Computed values

Q: What does v2-sregTM give for the (100) surface plane of HfPdCuSi2 (space group I-4m2) (5.6 Å thick layer)?
A: The calculated band gap Eg is 0.00 eV.

Q: What does PBEsol give for the (100) surface of MgAg2GeO4 (space group I-4) (10.0 Å film)?
A: The E_surf is 0.86 J m-2.

Task: estimate the PET-OMAD-S (machine-learned potential) result for ZrNbSi2Bi2 (space group P4mm).
Answer: average volume per atom 20.0 Å^3/atom

Task: estimate the HSE06 result for CsUAgSe3 (space group Cmcm).
Answer: magnetic moment 0.33 Bohr magnetons per atom

Q: What does LDA give for a 2D sheet of AsP (remark: doubtful)?
A: The EA is 4.44 eV.

Q: What does r2SCAN+rVV10 give for a neutral lithium vacancy defect (6-fold site) in Li2MnTeO6 (space group C2) (30-atom supercell, elemental reference states)?
A: The defect formation energy is 4.50 eV.

Task: estimate the HSE12 result for TmFe2Si2 (space group I4/mmm).
Answer: magnetic moment 0.83 Bohr magnetons per atom

Task: estimate the PBEsol result for In3P2Sb (space group Cmc21).
Answer: calculated band gap Eg 0.00 eV

Task: estimate the PBEsol result for a neutral platinum antisite on the cobalt site in CoPtNi6 (space group P4/mmm) (32-site supercell).
Answer: average outward breathing displacement of the defect's nearest neighbours 0.053 Å and max. displacement of host atoms 0.057 Å

Task: estimate the r2SCAN result for the (100) surface plane of Au4InSnSb2 (space group I4/mmm) (11.3 Å thick layer).
Answer: average nearest-neighbor distance 2.774 Å, vertical distance between the film's topmost and bottommost nuclei 9.078 Å and shortest interatomic distance d_min 2.722 Å

Task: estimate the r2SCAN result for a neutral Cu-on-Fe antisite in CuMnFe4O8 (space group F-43m) (28-atom cell) (remark: doubtful).
Answer: density of states N(E) averaged over approximately EF ± 0.4 eV 0.421 states/eV per atom, spin polarization near EF 77.57 %, net spin magnetic moment per cell 41 Bohr magnetons and max. atomic spin moment ms 4.025 Bohr magnetons

Q: What does r2SCAN give for V substituting for Nb in Nb3Te4 (space group P63/m) (1 in 12)?
A: The cell length a is 10.77 Å, the unit-cell edge length c is 3.652 Å, the ⟨dNN⟩ (dopant site, 8-fold coordination) is 2.836 Å and the relative change in volume per atom is -0.807 %.